Crystal  Case  Theory  Remark  lg(k_fwd/s⁻¹) at 200 °C  lg(k_fwd/s⁻¹) at 300 °C  lg(k_fwd/s⁻¹) at 400 °C  log10 of the reverse reaction rate per site in s⁻¹ at unit coverages and 300 °C  Common logarithm of the reaction probability per molecule striking the surface from the gas at 300 °C
the reaction HiPr-amd* → iPr-amd* + H* on Si-terminated NiSi2(111)  HiPr-amd: N,N'-diisopropylacetamidine, iPr-amd: N,N'-diisopropylacetamidinate  harmonic transition-state theory on optB88-vdW//rev-vdW-DF2  the same calculation in rev-vdW-DF2 missed its lab check on barriers  6.9  8.0  8.7  5.3  0.0